compound  space group  case  method  remark  IP [eV]
silicon disulfide (SiS₂)  -  two-dimensional structure  HSE  -  7.07
Sb2S2Te  R3m  sheet, 2 layers  HISS  doubtful  4.58
Sb₆SeTe₈  -  two-dimensional structure  HSE12  -  5.40
monoclinic PbMn₂I₆  C2/m, #12  two-dimensional structure, 1L  MS0  -  6.06